With ωB97M-V//r2SCAN+rVV10, we obtain for the reaction [C2H3O2]* + Hf(NMe2)4 → NMe2* + [C2H3O2]Hf(NMe2)3 (Hf(NMe2)4 = tetrakis(dimethylamido)hafnium) at a full inhibitor layer of acetic acid (bound by AcOH + OH* → C2H3O2* + H2O; 3.4 per nm²) on amorphous SiO2 with 4.1 OH per nm² (1.45 nm² cell) (remark: not checked against measurements; from a constrained structure, not a true saddle; one patch of a glass that a learned potential made; the slab has a lower form) a transition-state energy (relative to the separated reactants) of -1.18 eV and an activation barrier (from the adsorbed state) of 0.00 eV.